formula, space group, system, method, remark, result
Ag2WBr6, R-3, -0.75% biaxial strain in the (0001) plane, r²SCAN+rVV10, doubtful: two programs disagree under rev-vdW-DF2, longest Br bond length in the first coordination shell 3.077 Å
Li2ZnBr2I2, "P1, No. 1", +2% uniaxial strain along [010], HSE06, -, longest Br bond length in the first coordination shell 2.548 Å; average transverse strain -0.747 %
C7H5Br2NO2, "P-1, No. 2", -3% uniaxial strain along [001], r²SCAN+D3(BJ), -, longest Br bond length in the first coordination shell 1.897 Å